Calculated properties

Compound, Space group, System, Method, Remark, Result
short-circuited TiN(111)/Hf0.5Zr0.5O2(001)/TiN(111) capacitor with a polar Pca2_1 film and Ti-terminated electrodes, -, "8 cation planes thick, ordered alloy, rock-salt TiN strained to fit the film, single domain, polarization counted from cubic fluorite, with Sn in place of all the outermost cations at its top interface, polarized toward the top interface", RPBE on r2SCAN+rVV10 geometries, not checked against measurements; an interface reacted, out-of-plane internal field E_int in the film (positive if parallel to the polarization) 4.2 MV/cm
"hydroxylated monoclinic HfO2(-111), with 2.3 terminal OH and 2.3 bridging OH per nm²", -, "band of the Hf-O stretch of O bonded to three Hf and Si (mixed with the skeletal bend at Si bonded to two Cl, two O and Si; one mode per cell) at the reacting site after the step O-H* + Si2Cl6 → O-Si(SiCl3)Cl2* + HCl (SiCl3 = trichlorosilyl), 1.3 nm² cell", r2SCAN+rVV10, "not checked against measurements; the product may have lower forms; less sure, as it couples to atoms that were held", IR intensity per cell with the field normal to the surface 1.8 km/mol
a-SiO2 with an areal Si-CH3 density of 4.1 per nm², -, "one impact of a neutral 50 eV Ar atom, normal incidence, trajectory passing 0.98 Å from a H atom 1.2 Å above the top and 1.54 Å from a H atom 1.4 Å above the top, slab at 0 K, depth measured down from the host's highest atom, negative above it", r2SCAN molecular dynamics, "one trajectory, not a mean; a learned potential made the glass", distance between the projectile and the closest atom at time 27.8 fs 1.99 Å; distance between the projectile and the closest atom at time 33 fs 1.82 Å; distance between the projectile and the closest atom at time 60.3 fs 2.30 Å; distance between the projectile and the closest atom at time 103.3 fs 2.13 Å; distance between the projectile and the closest atom at time 187.6 fs 2.73 Å; distance between the projectile and the closest atom at time 269.8 fs 3.23 Å
amorphous indium zinc oxide with an atomic In:Zn ratio of 2:1, -, "O atom (bonded to 4 In at 2.11 to 2.25 Å), quenched, defect-free, sample ID 3", HSE06 on r2SCAN geometries, such values missed their lab check; a learned potential made the glass, ¹⁷O quadrupolar coupling constant C_Q -2.01 MHz
hydrolysis of the Ta–O bond in the Ta2O5 cluster model TaO(OH)2-OTaO(OH)2 by H2O in aqueous solution, -, "hydrolysis in pure water, 4 additional explicit water molecules", ωB97M-V/SMD//B3LYP-D4, "this method missed its lab check; the change with temperature is unreliable; the metal has fewer neighbors than in many solids, so may react far more easily than its film; the metal may hold too few waters; ωB97M-V's barriers on metals are below measured ones; forms with a further bridge, which can be much lower, were left out", "ΔG‡(80 °C, largest rise from reactants or any earlier minimum) 66.7 kJ mol⁻¹; log10 of the per-bond transition state theory rate in s⁻¹ at 80 °C in pure H2O 3.0; ΔG‡(160 °C, largest rise from reactants or any earlier minimum) 68.3 kJ mol⁻¹; log10 of the per-bond transition state theory rate in s⁻¹ at 160 °C in pure H2O 4.7"
wurtzite aluminum nitride, P63mc, "B-for-Al substitution neighboring a missing N atom, charge +2, spin 1/2, about Cs symmetry, nucleus: Al with 3 N at 1.84 to 1.85 Å, with the most spin, mean of 2 alike", PBEsol on HSE06 geometries, the isotropic part lacks core polarization, a_iso(²⁷Al) 108 MHz; ²⁷Al anisotropic hyperfine constant b (A∥ = a + 2b) 15.8 MHz
a-InGaZnO (In:Ga:Zn = 5:1:3), -, "O atom (neighbours Ga at 1.97 Å (which has 5 O), Zn at 2.04 Å (4 O), In at 2.09 Å (5 O), In at 2.33 Å (7 O)), defect-free, melt-quenched sample 5, broadened by 1 eV, energy scale aligned to the experimental peak of ZnO", r2SCAN with half a core hole, such values missed their lab check; a learned potential made the glass, O K-edge XANES onset energy at σ = 0.25 Mb 531.49 eV; absorption-weighted mean photon energy ⟨E⟩ at the O K edge from 528 to 548 eV 538.96 eV; O K-edge NEXAFS peak position (1st of 3) 533.2 eV; O K-edge NEXAFS peak energy (2nd peak out of 3) 535.8 eV; energy of the 3rd of 3 peaks in the O K-edge XAS spectrum 541.2 eV
reaction Rh(acac)(cod)* → Rh(cyclo[CH2CH2CHCHCH2CHCHCH])(acac)* + H* on Rh(111) precovered with 4.5 C2H5 per nm², -, "1.57 nm² cell, acac: acetylacetonate, cod: 1,5-cyclooctadiene", rev-vdW-DF2, this method missed its lab check on clean surfaces' barriers, activation energy from the adsorbed reactant 0.85 eV
reaction Ir(hfac)(CO)2* → Ir(hfac)(CO)* + CO* on Ir(211) precovered with 5.5 H per nm², -, "1.82 nm² cell, hfac: hexafluoroacetylacetonate", harmonic transition-state theory on rev-vdW-DF2, "this method missed its lab check on clean surfaces' barriers; may be too fast, as any rise to the separated fragments isn't counted", "log10 of the forward rate coefficient in s⁻¹ at 200 °C 12.4; log10 of the forward rate coefficient in s⁻¹ at 300 °C 12.5; log10 of the forward rate coefficient in s⁻¹ at 400 °C 12.5; base-10 logarithm of the reaction probability per incident gas molecule at 300 °C, if not blocked by the layer 0.0"
one F atom on isolated single-layer graphene with a 6-atom vacancy of one ring, -, landing-site geometry, HSE06-D3(BJ) on r2SCAN+rVV10 geometries, -, "total magnetic moment 1 Bohr magnetons; largest antiparallel atomic moment, magnitude in the PAW sphere 0.58 Bohr magnetons; largest magnitude among the atomic moments, PAW sphere 0.59 Bohr magnetons"
interstitial Y in amorphous AlN, -, E_F halfway between the valence and conduction band edges, PBEsol on r2SCAN geometries, not checked against measurements; a learned potential made the glass, lowest-energy charge state 1 e
"p(2×2)-reconstructed Si(100) slab (initially adsorbate-free, tilted dimers) with Br added at a surface density of 5.1 nm⁻²", -, "recoil ejection of Br from the surface, primary knock-on atom Br in the topmost position, 1 Br–Si bond to the slab, directed along the normal toward vacuum, 1.18 nm² cell, 0 K", r2SCAN molecular dynamics, not checked against measurements, "outward kinetic energy of the emitted bromine atom far from the surface, estimated for a recoil of 4.966 eV 0.23 eV; outward kinetic energy of the emitted bromine atom far from the surface, estimated for a recoil of 5.285 eV 0.61 eV"
a-InGaZnO (In:Ga:Zn = 1:1:4), -, "O atom (bonded to 2 In and 2 Zn; 3.34 Å from the defect) at an O vacancy holding two H (charge 0; as two H on metals; the missing O was bonded to 1 In, 1 Ga and 2 Zn; nearest metals Ga at 1.8 Å, Zn at 2.1 Å, In at 2.4 Å, Zn at 2.6 Å and Ga at 3.3 Å)", LAK on r2SCAN geometries, such values missed their lab check; a learned potential made the glass, ¹⁷O quadrupolar coupling constant C_Q 3.01 MHz
3C-gallium(III) phosphide, -, "Cd-for-Ga substitution neighboring a Te-for-P substitution, charge 0, atom: Cd with 3 P at 2.46 Å and 1 Te at 2.78 Å, part of the defect", PBEsol ΔSCF on r2SCAN geometries, "such values missed their lab check, which had only other elements; one k-point can split like atoms by about 0.3 eV", Cd 3d core-level binding energy shift relative to substitutional Cd on the Ga site in charge state -1 0.51 eV
gaseous GaCl2(dmae), -, name: dichloro(2-dimethylaminoethoxo)gallium, G0W0@ωB97X-D3(BJ)//ωB97X-D3(BJ), not checked against measurements, "BE of occupied level 20 (levels counted from the highest, degeneracies grouped) 24.5 eV; BE of occupied level 21 (levels counted from the highest, degeneracies grouped) 26.5 eV; BE of occupied level 22 (levels counted from the highest, degeneracies grouped) 26.6 eV; BE of occupied level 23 (levels counted from the highest, degeneracies grouped) 30.0 eV; BE of occupied level 24 (levels counted from the highest, degeneracies grouped) 30.8 eV"
amorphous In-Ga-Zn oxide (In:Ga:Zn = 2:1:3), -, "O atom (of a hydroxyl; neighbours Zn at 2.00 Å (which has 4 O), Zn at 2.04 Å (4 O), In at 2.46 Å (6 O); H at 0.995 Å; 1.0 Å from the defect) at interstitial H (charge +1; as a hydroxyl; nearest metals Zn at 2.5 Å, Zn at 2.5 Å, Zn at 2.6 Å, In at 2.7 Å and In at 3.2 Å)", r2SCAN ΔSCF, "a learned potential made the glass; includes a lasting rearrangement of the glass; without the cell's charged background, about 0.2 eV higher per unit of positive charge", core-electron binding energy shift ΔCEBE of O 1s from the O mean in the defect-free film 1.64 eV